Computed values

Formula  Symmetry  System  Theory  Remark  Equilibrium activation energy for diffusion by the Ni vacancy mechanism, relative to its most stable site (Ni-rich limit) [eV]  Activation energy for Ni-vacancy-mediated diffusion at equilibrium under Si-rich conditions, referenced to the most stable site [eV]
cubic Ni₃Si  No. 221  Ir in solid solution, rich limits set by the pure elements or spontaneous vacancies, ignoring other compounds  optB86b-vdW on r²SCAN geometries  the same calculation in r2SCAN missed its lab check  2.62  2.02